DFT results

## OH-covered a-SiO$_{2}$ with 4.1 OH nm⁻², reaction O-SiH(NMe2)2* → O-SiH2(NMe2)* + MeN=CH2 (β-hydride elimination; following O-H* + SiH(NMe2)3 → O-SiH(NMe2)2* + HNMe2; the grafted Si is bonded to one O of the surface), A = 1.45 nm² per surface cell
RPBE//r2SCAN+rVV10 results
remark: not checked against measurements; one patch of a glass that a learned potential made
activation barrier: 3.04 eV
reverse barrier (from the adsorbed products): 1.50 eV